Simulation summary

Q: What does RPBE ΔSCF on r²SCAN+rVV10 geometries give for a surface Ru atom (bonded to 2 H and 9 Ru; level with the adsorbate-free surface's top heavy atom; one of 2 alike) beside reacted CF2 (turned into CHF2 (with H from the slab, on Ru)) on Ru(0001) surface with a monolayer of hydrogen adsorbed at fcc hollow sites (θ = 0.99 nm⁻²) (remark: its lab check passed, but had no case like this; other products may be lower)?
A: The binding energy of the Ru 3d5/2 photoemission line (zero at the Fermi level, calibrated using one measured line) is 279.73 eV and the ΔEB(Ru 3d5/2) relative to the substrate line is -0.27 eV.

Task: estimate the RPBE ΔSCF on r²SCAN+rVV10 geometries result for a Ru atom (in O3Ru; bonded to 3 O, and to N of the surface) of the adsorbed product of the step RuO4 → RuO3* + O* on clean TiN(100) (θ = 0.86 nm⁻²) (remark: its lab check passed, but had no case like this; may be in another magnetic state; its calibration, in a metal, may not carry over; the product may have lower forms; less sure for a transition metal in a compound).
Answer: binding energy of the Ru 3d5/2 photoemission line (zero at the Fermi level, calibrated using one measured line) 279.81 eV

Q: What does r²SCAN ΔSCF on r²SCAN+rVV10 geometries give for a surface Ru atom (bonded to H, 6 Al and 4 Ru, and to C and N of the adsorbate; 0.2 Å above the adsorbate-free surface's top heavy atom) beside reacted Ta(NMe2)5 (split into C8H24N4Ta (on Al and Ru), C2H5N (on Al and Ru) and H (on Ru)) on clean RuAl(110) (θ = 1.00 nm⁻²) (remark: its lab check passed, but had no case like this; its calibration, in a metal, may not carry over; other products may be lower)?
A: The binding energy of the Ru 3d5/2 photoemission line (zero at the Fermi level, calibrated using one measured line) is 279.62 eV.

Q: What does PBEsol ΔSCF on r²SCAN+rVV10 geometries give for a Ru atom (bonded to 4 O, and to Cu of the surface) of intact adsorbed RuO4 on bare (111)-oriented copper surface (θ = 1.14 nm⁻²) (remark: its lab check passed, but had no case like this; its calibration, in a metal, may not carry over; less sure for a transition metal in a compound)?
A: The binding energy of the Ru 3d5/2 photoemission line (zero at the Fermi level, calibrated using one measured line) is 281.39 eV.